Calculated properties

low-density amorphous InGaZnO4 (4.75 g/cm³), In atom (neighbours O at 2.03, 2.12 and 2.17 Å; H at 1.71 Å; nearest metal Zn at 3.03 Å; 1.71 Å from the defect) at an O vacancy holding two H (charge 0; as two H on metals; the missing O was bonded to 2 In and 1 Zn; nearest metals In at 2.1 Å, In at 2.5 Å, Zn at 2.5 Å, Zn at 2.6 Å and Zn at 3.7 Å); r²SCAN (remark: such values missed their lab check, which had only other elements; a learned potential made the glass); C_Q(¹¹⁵In) -456 MHz; asymmetry parameter of the nuclear quadrupole interaction 0.14